single O vacancy near where Al2O3 meets the Ga-terminated (001) face of GaAs, 0.1 Å into the amorphous Al2O3 from interface 1, the upper cation-terminated (001) face of GaAs against Al2O3; HISS (remark: one site in one model; one charge is only metastable; the glass itself may hold the carrier; includes a wider rearrangement of the stack; the same calculation in HSE06 missed its lab check); transition level above valence band of GaAs (0/-1): 2.53 eV; transition level above valence band of GaAs (0/-2): 2.10 eV